Calculated properties

According to harmonic transition-state theory on optB88-vdW//rev-vdW-DF2, the reaction Ru(CH2CHCHCH2)(PhEt)* → Ru(cyclo[C(CH2CH2)CHCHCHCHCH])(CH2CHCHCH2)* + H* on Ru(10-15) precovered with 5.9 NH per nm² (1.69 nm² cell, PhEt: ethylbenzene) (remark: the same calculation in rev-vdW-DF2 missed its lab check on clean surfaces' barriers; the layer rearranges into a higher form than its reference, and a lower one may exist; the barrier may be far too high, as the path may not begin at the reactant's lowest pose; the search may have missed a lower arrangement of the layer; may be too fast, as any rise to the separated fragments isn't counted) has a log10 of the forward rate constant in s⁻¹ at 200 °C of 1.8, a log10 of the forward rate constant in s⁻¹ at 300 °C of 3.6 and a log10 of the forward rate constant in s⁻¹ at 400 °C of 4.9. At the ωB97M-V/SMD//B3LYP-D4 with 12 explicit outer waters and a learned potential's vibrations level, the aqueous conversion of [Hf(C5H7O2)2(OH)2(H2O)] (capped octahedral, singlet, ligand bound by 4 carbonyl O) to [Hf(C5H7O2)2(OH)2] (octahedral, singlet, ligand bound by 4 carbonyl O) (balanced by liquid water; ligand, in any protonation state: acetylacetonate) (remark: not checked against measurements; unsure by about 10 kJ/mol) shows a ΔG°(25 °C) of 27.0 kJ mol⁻¹. At the optB88-vdW//rev-vdW-DF2 level, AlH(acac)/Al-terminated NiAl(100) (acac: acetylacetonate) (remark: the same calculation in rev-vdW-DF2 missed its lab check) shows an E_f (vs. Al(s), CH4(g), H2O(g), H2(g)) of 0.66 eV. According to HSE06 ΔSCF on r²SCAN geometries, an Ag dopant on a Ti site (Ag_Ti) in rutile TiO2 (charge -3, atom: O with 2 Ti at 1.82 to 1.85 Å and 1 Ag at 2.27 Å, 2.3 Å from the defect) (remark: such values missed their lab check) has a change in oxygen 1s binding energy from its perfect-crystal value of -0.43 eV. According to r2SCAN, Pca2₁ ZrO2 with 6.25% Ga on cation sites, compensated by vacancies on 1.56% of O sites ((111) film at +2% biaxial strain, one quasi-random Zr30Ga2O63 cell, uniform polarization reversal with oxygen crossing the cation planes, through Pbcm) (remark: not checked against measurements) has a polarization switching barrier of 161.7 meV per formula unit, a ΔE(reversed − initial), same dopant site occupancy of 13.1 meV per formula unit and a c-axis spontaneous polarization, half the polarization change on switching of 80.3 μC/cm2. At the r2SCAN level, an O atom (bonded to 3 In and 1 Zn; 2.31 Å from the defect) at interstitial H (charge -1; as H on metal; nearest metals In at 1.8 Å, In at 2.2 Å, In at 2.8 Å, In at 3.0 Å and In at 3.3 Å) in amorphous indium-zinc oxide (5:1 In:Zn) (remark: not checked against measurements; a learned potential made the glass; the structure isn't a minimum in HSE06; usually not the lowest form at this charge; without the cell's charged background, about 0.2 eV higher per unit of positive charge; with the core hole its sign may differ) shows an initial-state oxygen 1s core-electron binding energy minus its mean value in the film without defects of -0.27 eV and an initial-state contribution to the O 1s binding energy shift, referenced to the same atom with no defect present of -0.11 eV. According to ωB97M-V//ωB97X-D3(BJ), the gas-phase insertion TaH3Cp2 + SiHCl → TaH2(SiH2Cl)Cp2 (remark: this method missed its lab check on activation energies) has a Δ‡H at 298 K (singlet PES, referenced to separated reactants) of -82.0 kJ mol⁻¹. At the ωB97M-V/SMD//B3LYP-D4 level, the cleavage of the Si–O bond by HF in water for the Si(OH)2F-OSi(OH)3 cluster model of SiO2 (4 further explicit waters, etchant at 1 mol/L, associative path) (remark: this method missed its lab check) shows an electronic energy of the exit-channel complex relative to the separated-reactant asymptote of -70.1 kJ mol⁻¹.